With r2SCAN ΔSCF on r2SCAN+rVV10 geometries, we obtain for an O atom (in a molecule with no bond to the surface; bonded to C; one of 6 alike) of intact adsorbed Mo(CO)6 on SiO2 (amorphous, 4.1 surface OH per nm²) (at a coverage of 0.69/nm²) (remark: its lab check passed, but had no case like this; one small patch, and a learned potential made the glass; the surface is metastable, as it has a lower form) an O 1s core ionization energy (relative to the vacuum level of the surface with no adsorbate, calibrated using one experimental peak) of 539.19 eV, a ΔEB(O 1s) relative to the substrate line of 0.99 eV, an initial-state part of BE(O 1s) − BE(substrate O 1s) of 1.74 eV and an O 1s final-state shift vs. the substrate line of -0.75 eV.